DFT results

- AlB2-type chromium diboride: r²SCAN (remark: doubtful; without LO-TO splitting) highest phonon wavenumber at q = 0 (without LO–TO splitting) 890 cm^-1
- Si3Ge2Sn (I-4m2): GGA-PBEsol (remark: without LO-TO splitting) highest phonon wavenumber at q = 0 (without LO–TO splitting) 451 cm^-1